First-principles data

* Ti9W2O24 (P21), (100) surface: r²SCAN+U energy of adsorption E_ad of H bound to an anion -0.27 eV
* MgMn2O4 (I41/amd), (001) surface, on: anion: r²SCAN energy of adsorption E_ad of H bound to an anion 0.32 eV
* anatase (TiO2), (101) facet, on: anion: r²SCAN+U energy of adsorption E_ad of H bound to an anion 0.14 eV
* FeK2GeSi2O9 (P-1, No. 2), (-112) facet, on: anion: r²SCAN+U energy of adsorption E_ad of H bound to an anion -2.87 eV